Simulation summary

## In2O3 (Ia-3) with Cl on 2.08% of the O sites (9.5×10²⁰ cm⁻³), periodic array of neutral dopants, at the undoped r2SCAN lattice, no spin-orbit coupling
LAK on r2SCAN geometries results
remark: not checked against measurements
EF − EC (undoped host with the same number of electrons in jellium): 1.174 eV

## GaN (P63mc) with Sn on 6.25% of the Ga sites (2.7×10²¹ cm⁻³), periodic array of neutral dopants, at the undoped r2SCAN lattice, no spin-orbit coupling
r²SCAN results
remark: not checked against measurements; the Fermi level is uncertain
EF − EC: 1.733 eV

## Br-substituted SnO2 (P42/mnm, O-site dopant fraction x = 2.08%, N_Br = 1.1×10²¹ cm⁻³), periodic array of neutral dopants, at the undoped r2SCAN lattice, site symmetry m, no spin-orbit coupling
r²SCAN results
remark: not checked against measurements; another form is close in energy, and other methods may prefer it
Fermi energy referenced to the CBM (RBA, dopant-free host, same electron density): 1.293 eV
rigid-band density of states at the Fermi level of the undoped host at the same electron concentration: 1.8e+21 per eV per cm³

## P-doped SiGe (F-43m, 7.3×10²⁰ cm⁻³, 3.12% of Si sites substituted), ordered alloy, periodically repeated neutral dopants, lattice constants fixed at the undoped r2SCAN values, no SOC
r²SCAN results
remark: not checked against measurements
EF − EC (undoped host with the same number of electrons in jellium): 0.234 eV

## W-doped InGaZnO4 (R3m, 11.1% of Zn sites substituted, 1.4×10²¹ cm⁻³), Ga and Zn ordered into separate layers, periodic C1h impurity centers in the neutral charge state, lattice vectors from r2SCAN before doping, SOC off
r²SCAN results
remark: not checked against measurements
EF − EC (undoped host with the same number of electrons in jellium): 1.887 eV

## Si-doped InP (F-43m, 3.1×10²⁰ cm⁻³, 1.56% of In sites substituted), periodic impurity array (q = 0), undoped r2SCAN+rVV10 latt. params., w/o SOC
LAK on r2SCAN geometries results
remark: not checked against measurements
Fermi energy referenced to the CBM (RBA, dopant-free host, same electron density): 0.729 eV
rigid-band density of states at the Fermi level of the undoped host at the same electron concentration: 2.4e+21 per eV per cm³

## SiGe (F-43m) with Sb on 3.12% of the Si sites (7.3×10²⁰ cm⁻³), ordered alloy, periodic array of neutral dopants, at the undoped r2SCAN lattice, no spin-orbit coupling
r²SCAN results
remark: not checked against measurements
Fermi energy referenced to the CBM (RBA, dopant-free host, same electron density): 0.234 eV
rigid-band density of states at the Fermi level of the undoped host at the same electron concentration: 4.9e+21 per eV per cm³

## β-Ga2O3 (C2/m) with Sn on 4.17% of the Ga sites (1.6×10²¹ cm⁻³), periodic array of neutral dopants, site beside 6 O, at the undoped r2SCAN lattice, site symmetry m, no spin-orbit coupling
LAK on r2SCAN geometries results
remark: not checked against measurements
EF − EC (undoped host with the same number of electrons in jellium): 1.343 eV

## SnO2 (P42/mnm) at a substitutional Cl doping level of 5.7×10²⁰/cm³ (1.04% of O positions), periodic dopants (q = 0, site sym. mm2), undoped r2SCAN cell, w/o SOC
r²SCAN results
remark: not checked against measurements; another form is close in energy, and other methods may prefer it
EF − EC (undoped host with the same number of electrons in jellium): 0.900 eV

## Se-doped InP (F-43m, 7.3×10²⁰ cm⁻³, 3.7% of P sites substituted), periodic impurity array (q = 0), undoped r2SCAN+rVV10 latt. params., w/o SOC
LAK on r2SCAN geometries results
remark: not checked against measurements
Fermi energy referenced to the CBM (RBA, dopant-free host, same electron density): 0.840 eV
rigid-band density of states at the Fermi level of the undoped host at the same electron concentration: 5.9e+21 per eV per cm³

## Si3Ge (P-4m2) containing 1.5×10²¹ Bi atoms/cm³ in place of 12.5% of the Ge atoms, ordered alloy, periodically repeated neutral dopants, lattice constants fixed at the undoped r2SCAN values, no SOC
HSE06 on r2SCAN geometries results
remark: not checked against measurements; the sampled k-points may miss some valleys
EF − EC (undoped host with the same number of electrons in jellium): 0.549 eV

## Bi-doped 3C-SiC (F-43m, 7.6×10²⁰ cm⁻³, 1.56% of C sites substituted), periodically doped with neutral impurities, r2SCAN cell parameters from before doping, excluding SOC
HSE06 on r2SCAN geometries results
remark: not checked against measurements
Fermi energy referenced to the CBM (RBA, dopant-free host, same electron density): 0.431 eV
rigid-band density of states at the Fermi level of the undoped host at the same electron concentration: 2.8e+21 per eV per cm³